[GGA-PBEsol] hexagonal titanium(IV) oxide (TiO₂) (space group P6₂22) (remark: doubtful): birefringence (extraordinary less ordinary index) = 0.036; vs experiment: TiO2 (rutile, P42/mnm): size of the birefringence = 0.287 (mean value)